{"compound": "In₃Pt₂RhLa₃", "space_group": "P6̄2m", "system": "(101̄0) facet, 19.9 Å film", "method": "vdW-DF3-opt2", "work function [eV]": 3.3}
{"compound": "Pd₈SbSe₂", "space_group": "C2/m", "system": "(100) facet, 13.9 Å film", "method": "DFT (LDA)", "work function [eV]": 5.0}
{"compound": "Pd2AuAgSn4", "space_group": "P-3m1", "system": "(10-10) surface, 10.8 Å film", "method": "DFT-PBEsol", "work function [eV]": 4.3}
{"compound": "CoHfSi₃", "space_group": "Cmmm", "system": "(100) facet, 7.6 Å film", "method": "HISS", "work function [eV]": 4.8}
{"compound": "Al₃CoNb₂", "system": "(101̄0)-cut slab, about 13 Å thick (on the ordered crystal's own axes)", "method": "DFT-PBEsol", "work function [eV]": 4.0}
{"compound": "tetragonal AgCs₂F₄", "system": "(100) facet, 11.1 Å film", "method": "DFT-PBEsol", "work function [eV]": 4.9}
{"compound": "CaMgZn2Al", "space_group": "I-4m2", "system": "(100) surface, 12.6 Å film", "method": "DFT-PBEsol", "work function [eV]": 3.7}
{"compound": "Sn₂FeY₆", "space_group": "P6̄2m", "system": "(101̄0) facet, 13.9 Å film", "method": "vdW-DF2", "work function [eV]": 2.8}
{"compound": "Nb₂CN", "space_group": "Imm2", "system": "(100) facet, 6.0 Å film", "method": "DFT-PBEsol", "work function [eV]": 4.0}
{"compound": "MoHfGe", "space_group": "Pnma", "system": "(001) facet, 4.1 Å film", "method": "BEEF-vdW", "work function [eV]": 4.5}
{"compound": "Al₅Co₄Rh", "space_group": "P4/mmm", "system": "(110) facet, 8.1 Å film", "method": "DFT-PBEsol", "work function [eV]": 5.0}
{"compound": "AlZn₂Y₂", "system": "(100)-cut slab, about 10 Å thick (on the ordered crystal's own axes), with La for the outermost Y", "method": "DFT (r2SCAN)", "work function [eV]": 2.6}
{"compound": "Ba3Pd2Zn4", "space_group": "C2/m", "system": "(001) surface, 8.8 Å film", "method": "DFT-PBEsol", "work function [eV]": 2.8}
{"compound": "CoIrSc₂", "space_group": "Fm3̄m", "system": "(110) facet, 4.4 Å film", "method": "BEEF-vdW", "remark": "doubtful: the cells may be in different spin or electronic states, so their differences needn't come from the stated change", "work function [eV]": 3.8}
{"compound": "ScNbPt2Sn2", "space_group": "Pmn21", "system": "(100) surface, 6.6 Å film", "method": "DFT-PBEsol", "work function [eV]": 4.3}
{"compound": "Ru₃Nb", "space_group": "I4/mmm", "system": "(100) facet, 3.8 Å film", "method": "DFT (r2SCAN)", "work function [eV]": 4.2}
{"compound": "Ta₈Ti", "space_group": "I4/mmm", "system": "(100) facet, 14.7 Å film", "method": "r²SCAN+SOC", "work function [eV]": 3.8}
{"compound": "MgIr2", "space_group": "P63/mmc", "system": "(10-10) surface, 8.9 Å film", "method": "DFT-PBEsol", "work function [eV]": 4.2}
{"compound": "GaZn₂Au₂Sc", "space_group": "P3̄m1", "system": "(112̄0) facet, 8.9 Å film", "method": "DFT-PBEsol", "work function [eV]": 4.3}
{"compound": "Cu₄Mg₂Ca", "system": "(100)-cut slab, about 13 Å thick (on the ordered crystal's own axes), with Li for the outermost Cu", "method": "DFT-PBEsol", "work function [eV]": 3.0}
{"compound": "NiCo₅Rh₂", "space_group": "R3m", "system": "(112̄0) facet, 6.4 Å film", "method": "DFT (r2SCAN)", "work function [eV]": 4.4}
{"compound": "Ni₃Ir", "space_group": "P4/mmm", "system": "(110) facet, 11.0 Å film", "method": "DFT (LDA)", "work function [eV]": 5.5}
{"compound": "SnAuSc", "space_group": "P6₃mc", "system": "(101̄0) facet, 11.8 Å film", "method": "AM05", "work function [eV]": 4.3}
{"compound": "GaNi₂Ca", "space_group": "P6₃/mmc", "system": "(101̄0) facet, 10.6 Å film", "method": "hybrid DFT (HSE06)", "work function [eV]": 3.3}
{"compound": "YLaPS", "space_group": "R3m", "system": "(112̄0) facet, 4.0 Å film", "method": "HSEsol+SOC", "work function [eV]": 2.5}
{"compound": "Ni₃CoFe", "space_group": "R3m", "system": "(112̄0) facet, 7.4 Å film", "method": "DFT-PBEsol", "work function [eV]": 4.5}
{"compound": "RhAsTe", "space_group": "P2₁/c", "system": "(010) facet, 9.3 Å film", "method": "DFT-PBEsol", "work function [eV]": 4.8}
{"compound": "ZnCo₂Si", "space_group": "Fm3̄m", "system": "(110) facet, 3.9 Å film", "method": "DFT-PBEsol", "work function [eV]": 4.9}
{"compound": "Pt₈Te", "space_group": "I4/mmm", "system": "(001) facet, 7.9 Å film", "method": "DFT (r2SCAN)", "work function [eV]": 5.4}
{"compound": "GaZnNb", "space_group": "P4/nmm", "system": "(100) facet, 3.7 Å film", "method": "DFT-PBEsol", "work function [eV]": 4.3}
{"compound": "ZrAgAl", "system": "(100) film, about 11 Å thick", "method": "HISS", "work function [eV]": 3.7}
{"compound": "IrGe", "space_group": "Pnma", "system": "(100) facet, 5.6 Å film", "method": "DFT (LDA)", "work function [eV]": 5.2}